Calculated properties

O_i point defect near the interface of a-HfO2 on a-In3GaZn2O8, 4.3 Å deep in amorphous In3GaZn2O8 measured from interface 2, +2 state with 1 In and 2 O neighbours, -2 state with 3 In and 1 Zn neighbours / r2SCAN (remark: one site in one model; shallow levels aren't counted; includes a wider rearrangement of the stack) / preferred charge state for a Fermi level at the valence band top of amorphous In3GaZn2O8: 0.00 e / defect charge state with the Fermi level at the conduction band edge of amorphous In3GaZn2O8: -2 e
O_i point defect near the interface of a-Al2O3 on a-In3GaZn2O8, 2.9 Å deep in amorphous Al2O3 measured from interface 2, +2 state with 2 Al and 1 In neighbours, -2 state with 2 Al and 1 Zn neighbours / r2SCAN (remark: one site in one model; shallow levels aren't counted; includes a wider rearrangement of the stack; the defect moves or rebonds away from this site; its depth differs with its charge) / preferred charge state for a Fermi level at the valence band top of amorphous In3GaZn2O8: 0.00 e / defect charge state with the Fermi level at the conduction band edge of amorphous In3GaZn2O8: -2 e